First-principles data

bare anatase-phase TiO2 (101) substrate, surface Ti atom (bonded to 5 O, and to I of the adsorbate; 0.8 Å below the adsorbate-free surface's top heavy atom; one of 3 alike) beside intact adsorbed HfI4, coverage 0.86 per nm²; r²SCAN+rVV10; shortest bond length Ti-O 1.85 Å; longest bond length Ti-O 2.03 Å; bond length Ti-I (to the adsorbate) 2.82 Å